DFT results

We ran transition-state theory with Eckart tunneling on PBE0-D3(BJ)//ωB97X-D3(BJ) on the BCl2 + CH3Cl abstraction channel of the gas-phase BCl3 + CH3 reaction and found that its decadic logarithm of the reaction rate constant in cm³ per molecule per second at 100 °C in the high-pressure limit is -30.1, its decadic logarithm of the reaction rate constant in cm³ per molecule per second at 200 °C in the high-pressure limit is -26.4, its decadic logarithm of the reaction rate constant in cm³ per molecule per second at 300 °C in the high-pressure limit is -23.9 and its decadic logarithm of the reaction rate constant in cm³ per molecule per second at 400 °C in the high-pressure limit is -22.2.